InAl4BP6 in P3m1 by GFN1-xTB (tight binding) => elastic stiffness c44 30.26 GPa, Poisson's ratio from the Hill-averaged bulk and shear moduli 0.322, calculated Vickers hardness (empirical relation) 4.717 GPa, longitudinal wave velocity of the polycrystalline aggregate 6.517 km s⁻¹, polycrystalline transverse sound velocity 3.342 km s⁻¹, ΘD (elastic) 405.6 K